First-principles data

Formula	Theory	Remark	Result
cubic ZnTe(110) on top of trigonal SrMg2N2(10-11)	r²SCAN+rVV10 with HSE06 band edges	-	valence band offset Ev(ZnTe) − Ev(SrMg2N2) -0.09 eV; conduction band offset Ec(ZnTe) − Ec(SrMg2N2) -1.00 eV
tetragonal CdSnP2(100) on top of cubic CuBr(100), coincidence cell 2	r²SCAN+rVV10 with dielectric-dependent hybrid r²SCAN band edges	not checked against measurements	valence band offset Ev(CdSnP2) − Ev(CuBr) 0.90 eV; conduction band offset Ec(CdSnP2) − Ec(CuBr) -0.49 eV